Crystal & Symmetry & Case & Theory & Remark & Result \\
\hline
Fe3N & P6322 & +1% biaxial strain in the (11-20) plane & PBEsol & doubtful & energy relative to the unstrained cell 2.142 meV/atom \\
MoTiTe$_4$ & P4/mmm, #123 & +1.5% biaxial strain in the (001) plane, other dimensions held & SevenNet-0 (machine-learned potential) & - & energy relative to the unstrained cell 7.152 meV/atom; mean in-plane stress, positive in tension 2.876 GPa \\
ZrRuSi & P$\bar{6}$2m, #189 & +3% biaxial strain in the (11-20) plane & PBE & - & density of states within about 0.2 eV of the Fermi level 0.466 states/eV per atom; energy relative to the unstrained cell 28.83 meV/atom; mean in-plane stress, positive in tension 8.997 GPa \\
rhombohedral GeTe & - & +2% biaxial strain in the (0001) plane & PBEsol & - & energy relative to the unstrained cell 6.106 meV/atom; mean in-plane stress, positive in tension 1.927 GPa \\
ordered Hg$_{0.5}$Zn$_{0.5}$S & P3m1, #156 & +2% uniaxial strain along [11-20] & PET-OMat-S+D3(BJ) (machine-learned potential) & - & energy relative to the unstrained cell 1.525 meV/atom; uniaxial stress, positive in tension 1.069 GPa \\
NaLiI$_6$O$_{16}$ & P$\bar{4}$, #81 & +1.6% biaxial strain in the (100) plane, other dimensions held & RPBE & - & computed smallest direct gap 2.966 eV \\
H$_4$MgCdO$_4$ & - & atomically thin sheet & r²SCAN & - & electron affinity 1.2 eV \\
PtPdNi$_2$Si$_2$Ge$_2$ & Pm, #6 & - & LDA & - & density of states within about 0.2 eV of the Fermi level 0.350 states/eV per atom \\
TaNbMo$_2$Se$_8$ & - & atomically thin sheet & LDA & - & density of states within about 0.2 eV of the Fermi level 0.619 states/eV per atom \\
ordered Sn$_{0.75}$Si$_{0.25}$O$_2$ & P3m1, #156 & - & rigid-ion Morse (force field) & without LO-TO splitting & top optical phonon 1004 cm⁻¹ \\
AlB3N4 & P3m1 & +2% biaxial strain in the (11-20) plane & GFN1-xTB (tight binding) & - & mean electron mass 1.56 electron masses \\
Cd$_2$SbBr & P3m1, #156 & at 2 GPa & LDA & - & density of states within about 0.4 eV of the Fermi level 0.213 states/eV per atom \\